We ran PBE on ScTaInC (P3m1, no. 156) (P3m1 chemical order, 33% hetero-pairs) (remark: doubtful: it includes the strain energy of another functional's geometry) and found that its ΔE vs. P$\bar{6}$m2 order is -3.741 meV atom⁻¹.
We ran PBEsol on Ta$_2$Ti$_2$CN$_3$ (Cm, no. 8) and found that its electronic density of states near the Fermi level (within about 0.2 eV) is 0.488 states/eV per atom.
We ran PBE on MgZnSn$_2$O$_6$ (R3, no. 146) (ε$_{biax}$ = -2.4% in the (0001) plane) and found that its theoretical E$_g$^dir is 2.302 eV.
When Ru$_2$CoNiAl$_4$ (R$\bar{3}$m, no. 166) is calculated with PBE, the a is 4.158 angstrom, the lattice parameter c is 20.35 angstrom, the mass per unit volume is 6.992 g cm⁻³, the average nearest-neighbour interatomic distance is 2.527 angstrom, the shortest Co–neighbor distance in the first coordination shell is 2.512 angstrom and the longest Co–neighbour distance in the first coordination sphere is 2.536 angstrom.
We ran rev-vdW-DF2 on ordered ZnSe$_{0.25}$Te$_{0.75}$ (P4mm, no. 99) and found that its mass per unit volume is 5.741 g cm⁻³, its average nearest-neighbour interatomic distance is 2.658 angstrom, its a is 4.234 angstrom, its lattice parameter c is 11.67 angstrom and its Zn-site bond length averaged over the 8 nearest neighbours is 2.835 angstrom.
When cubic Laves phase CaPd$_2$ (external pressure of 1.5 GPa) is calculated with SevenNet-l3i5 (machine-learned potential), the volume per atom is 19 Å³ per atom.
We ran TPSS on Pb$_3$HgMgTe$_5$ (R3m, no. 160) (+2.4% [0001] uniaxial strain) and found that its E$_{strained}$ − E$_{unstrained}$ is 2.132 meV atom⁻¹ and its uniaxial tensile stress (negative in compression) is 0.922 GPa.
When ZrNbN2 (P3m1) (+1.5% shear strain between [1-100] and [0001]) is calculated with CHGNet 0.3.0 (machine-learned potential), the stress in shear is 0.231 GPa.
We ran PBEsol on CrMnBi$_2$ (Pnnm, no. 58) and found that its magnetization M is 1.5 Bohr magnetons per atom.
When zinc-blende CuCl (F$\bar{4}$3m, no. 216) (-2% [001] uniaxial strain) is calculated with GFN1-xTB (tight binding), the lowest q = 0 optical phonon frequency ν$_{opt}$ (minus sign if imaginary) is 214.2 cm⁻¹.
We ran WC on FeSi (P213) (on the lattice of OsSi) and found that its magnetization M is 0.5 Bohr magnetons per atom. When unstrained FeSi (phase not stated) is measured, the saturation moment per atom is 0.1 μB (5 K, disordered alloy, per Fe atom, magnetisation measurements).
When monoclinic HfO$_2$ (P2$_1$/c, no. 14) (ε$_{biax}$ = -1.5% in the (100) plane) is calculated with PBEsol (remark: doubtful), the harmonic average of the effective mass of holes over crystal directions is 2.529 m0.
When CuBiO$_2$ (P4mm, no. 99) is calculated with MACE-MPA-0 (machine-learned potential), the G$_{Hill}$ is 20.89 GPa, the Young's modulus (Voigt–Reuss–Hill average) is 54.90 GPa, the C$_{11}$ is 146.6 GPa, the C$_{12}$ is 90.64 GPa, the C$_{13}$ is 22.55 GPa and the C$_{33}$ is 33.00 GPa.
When bcc In is calculated with PBE, the mass per unit volume is 6.888 g cm⁻³, the average nearest-neighbour interatomic distance is 3.301 angstrom, the a is 3.811 angstrom and the In-site bond length averaged over the 8 nearest neighbours is 3.301 angstrom. In the lab, In (face-centred tetragonal, I4/mmm) shows a density of 7.3 g/cm³ (293 K).
When beta-NiAs$_2$ is calculated with PBEsol, the electronic density of states near the Fermi level (within about 0.2 eV) is 0.406 states/eV per atom.
When InGaO$_3$ (R32, no. 155) is calculated with HSE06@PBE, the theoretical E$_g$ is 3.2 eV. In experiments on InGaO3 (β-Ga2O3 type, C2/m), the band gap is 3.3 eV (approximate).